First-principles data

## polar-face SiO2/4H-SiC structure with one Si atom near the interface replaced by C, 1.4 Å into the 4H-SiC from interface 2, the C face, (000-1), of 4H-SiC against SiO2, at a site bonded to 4 C
HISS results
remark: one site in one model; shallow levels aren't counted; includes a wider rearrangement of the stack
lowest-formation-energy charge state with the Fermi level at the valence band edge of 4H-SiC: 2 e
thermodynamically stable charge state with the Fermi level at the 4H-SiC CBM: 0.00 e

## unsaturated bond on a C atom bonded to three Si atoms, close to the interface of Al2O3 on 4H-SiC(0001), 1.1 Å into the 4H-SiC from interface 2, the C face, (000-1), of 4H-SiC against Al2O3
r2SCAN results
remark: one site in one model; shallow levels aren't counted
lowest-formation-energy charge state with the Fermi level at the valence band edge of 4H-SiC: 0.00 e
thermodynamically stable charge state with the Fermi level at the 4H-SiC CBM: -1 e